Computed values

Calculations on SrMoSe3 (Pm-3m, cubic) with PET-MAD-S 1.6 (machine-learned potential) yield a Hill shear modulus of 20.14 GPa, a VRH Young's modulus of 54.93 GPa, an elastic stiffness c11 of 88.12 GPa, an elastic stiffness c12 of 56.70 GPa, an elastic stiffness c44 of 23.78 GPa and an isotropic Poisson ratio (VRH) of 0.364. With PET-OMat-S (machine-learned potential), we obtain for YMnC (P4_2/mmc, tetragonal) (remark: not the ground state) a Hill shear modulus of 52.37 GPa, a VRH Young's modulus of 134.1 GPa, an elastic stiffness c11 of 212.5 GPa, an elastic stiffness c12 of 57.56 GPa, an elastic stiffness c13 of 64.59 GPa and an elastic stiffness c33 of 133.9 GPa.